Computed values

At the PBE level, W3Ge2Si4 (space group C2/m) (remark: doubtful: it includes the strain energy of another functional's geometry) shows a formation energy from the elements of -0.11 eV per atom.